Computed values

| compound | space group | functional | highest polar longitudinal frequency [cm-1] |
|---|---|---|---|
| orthorhombic SnO | Pca2_1 | r2SCAN and r2SCAN+rVV10 | 607 |